Q: What does DFT (PBEsol) give for ZnCrTi2 in P4/mmm, tetragonal (remark: without LO-TO splitting)?
A: The highest optical phonon frequency at Γ is 284 cm^-1.

Q: What does PET-MAD-S 1.6 (machine-learned potential) give for HfYP2 in R-3m, rhombohedral (remark: without LO-TO splitting)?
A: The highest optical phonon frequency at Γ is 338 cm^-1.